DFT results

Calculations on amorphous Al₀.₅₈Bi₀.₄₂O₁.₅ with r2SCAN with HSE06's shift (remark: a learned potential made the glass) yield a calculated Tauc band gap of 3.835 eV and a n (λ = 633 nm) of 2.068.

With r²SCAN, we obtain for amorphous AlSiTaOxNy (Al:Si:Ta = 42:40:18, O:N = 79:21) (remark: a learned potential made the glass) an energy of formation of -2.532 eV atom⁻¹.

With r2SCAN+rVV10, we obtain for amorphous Ti₀.₇₂Si₀.₂₈O₂ (remark: a learned potential made the glass) an average Born effective charge of O of -2.31 e, an average Born effective charge of Si of 3.94 e and an average Born effective charge of Ti of 4.89 e.

With r2SCAN+rVV10, we obtain for amorphous Si–B–C–N (18 at.% Si, 49 at.% B, 6 at.% C and 27 at.% N, ρ = 2.467 g/cm³) (remark: a learned potential made the glass; this method failed its lab check; its conductivities tend to be low) an Allen–Feldman κ at 600 K of 1.51 W m-1 K-1.